Computed values

Formula; Space group; Theory; max. atomic spin moment ms [μB]
orthorhombic BaPbFe4O8; Imm2; PBE+U; 4.120
LuNiIn2Al2; Cmcm; DFT (PBE); 0.000